HSE06 (relaxed in HSE06) predicts that self-trapped holes (a peroxide at charge +2) in amorphous In-Ga-Zn oxide (In:Ga:Zn = 1:1:4) (on atoms within a few Å of an O site at the top of the valence band, originally bonded to Zn at 1.93 Å, Zn at 1.98 Å, Zn at 2.00 Å, Zn at 2.04 Å, Fermi level at the conduction band minimum, against the perfect film) (remark: a learned potential made the glass; not checked against measurements, and a related check on crystals missed; one site in one model; a lower form of another sort isn't counted) has a defect formation energy, q = +1 of 2.11 eV.